First-principles data

At the transition-state theory on ωB97M-V//r2SCAN+rVV10 level, the reaction [C5H7O2]* + Ru(tmm)(CO)3 → [C5H7O2]Ru(tmm)(CO)2* + CO (Ru(tmm)(CO)3 = tricarbonyl(trimethylenemethane)ruthenium) at a full inhibitor layer of acetylacetone (enol) (bound by Hacac + NH2* → C5H7O2* + NH3; 3.4 per nm²) on a-Si3N4 slab terminated by NH2 (4.3 nm⁻²) and NH (4.3 nm⁻²) (supercell area 1.16 nm², p_gas = 10 Pa) (remark: not checked against measurements; its edge-sharing tetrahedra may be unusually reactive; one patch of a glass that a learned potential made; the slab has a lower form; with estimated vibrations) shows an E_a,des of the gaseous product at 250 °C (Arrhenius) of 0.13 eV and a log10 of the desorption rate constant of the gaseous product in s⁻¹ at 250 °C of 12.3.
At the transition-state theory on optB88-vdW//r2SCAN+rVV10 level, the reaction C4H11O3Si* + H* → Si(nBu)(OH)3 at a full inhibitor layer of butyltrihydroxysilane (bound by Si(nBu)(OH)3 + H* → SiC4H11O2* + H2O; 2.8 per nm²) on amorphous SiO2 surface bearing 4.1 OH groups per nm² (1.45 nm² of surface per supercell) (remark: r2SCAN+rVV10 missed its lab check on layers' densities and losses; one patch of a glass that a learned potential made; the slab has a lower form) shows an E_a,des of the gaseous product at 250 °C (Arrhenius) of 1.56 eV and a log10 of the desorption rate constant of the gaseous product in s⁻¹ at 250 °C of 4.3.